Simulation summary

Q: What does r2SCAN on r2SCAN+rVV10 geometries give for a surface Si atom (bonded to O, Si and 2 Ge, and to N of the adsorbate; 1.1 Å below the adsorbate-free surface's top heavy atom) beside intact adsorbed Hf(NMe2)4 on Si0.5Ge0.5(100) with all dimers as OH–Si–Ge–H, alternating in orientation along the row (surface coverage 0.82 nm⁻²) (remark: one random arrangement of the alloy; at best metastable, as a reacted form is lower)?
A: The Bader charge of Si (ground state) is 1.33 e and the Bader charge of Si (with the core hole, counting its charge) is 0.47 e.

Task: estimate the r2SCAN on r2SCAN+rVV10 geometries result for a Si atom (in C5H12CuSi; bonded to 4 C) of the adsorbed product of the step O-H* + Cu(hfac)(vtms) → O-Cu(vtms)* + Hhfac (vtms = vinyltrimethylsilane) on hydroxylated monoclinic HfO2(-111), with 2.3 terminal OH and 2.3 bridging OH per nm² (coverage 0.76 per nm²) (remark: the product may have lower forms).
Answer: Bader charge of Si (ground state) 2.79 e, Bader charge of Si (with the core hole, counting its charge) 1.85 e and adsorbate's gain of Bader electrons with the core hole (which overstates the charge transfer) 0.13

Q: What does r2SCAN on r2SCAN+rVV10 geometries give for a surface Si atom (bonded to 3 N, and to N of the adsorbate; 0.3 Å above the adsorbate-free surface's top heavy atom) beside intact adsorbed HNMe2 on clean (10-10) surface of β-Si3N4 (surface coverage 0.76 nm⁻²) (remark: a bond of the surface opens)?
A: The Bader charge of Si (ground state) is 3.08 e and the Bader charge of Si (with the core hole, counting its charge) is 3.07 e.

Q: What does r2SCAN on r2SCAN+rVV10 geometries give for a Si atom (in C3H9Si; bonded to 3 C, and to O of the surface) of reacted SiMe3Cl (split into C3H9Si (on O and Y) and Cl (on Y)) on adsorbate-free Y2O3(111) in the bixbyite structure (surface coverage 0.52 nm⁻²) (remark: other products may be lower)?
A: The Bader charge of Si (ground state) is 2.90 e, the Bader charge of Si (with the core hole, counting its charge) is 2.23 e and the adsorbate's gain of Bader electrons with the core hole (which overstates the charge transfer) is 0.25.

Task: estimate the r2SCAN on r2SCAN+rVV10 geometries result for a surface Si atom (bonded to 3 Co and 2 Si, and to Cl of the adsorbate; level with the adsorbate-free surface's top heavy atom) beside reacted SnCl4 (split into Cl2Sn (on Co and Si) and 2 × Cl (on Co and Si)) on (111)-oriented CoSi2 with a bare surface ending in the atomic planes Si, Co, Si (surface coverage 0.91 nm⁻²) (remark: other products may be lower).
Answer: Bader charge of Si (ground state) 0.85 e and Bader charge of Si (with the core hole, counting its charge) -0.06 e